First-principles data

Task: estimate the r2SCAN+rVV10 result for the etch step (*Si)SnF3 + HF(g) → *SiH + SnF4(g) (HF breaking the last Sn-Si back bond; once the site has reacted with 2 F2; Sn in place of the reacting Si atom) on (100) silicon with a 2×1 dimer reconstruction and every dimer atom singly F-terminated (cell area 1.18 nm²) (remark: its k-points omit Γ, so the gap may be too wide).
Answer: E_HOMO − E_vac of the slab before reaction -7.17 eV and vacuum-aligned LUMO level of the starting slab -5.54 eV

Q: What does r2SCAN+rVV10 give for the etch step (*O)SnF3 + HF(g) + H2O(g) → *OH + H2O(g) + SnF4(g) (HF breaking the last Sn-O back bond, with H2O as the proton's relay; once the site has reacted with 2 HF; Sn in place of the reacting Si atom; the site also has a dative bond to *OH) on (101) surface of α-cristobalite SiO2 with a single-silanol density of 4.9 nm⁻² (cell area 1.63 nm²)?
A: The E_HOMO − E_vac of the slab before reaction is -8.69 eV and the vacuum-aligned LUMO level of the starting slab is -3.07 eV.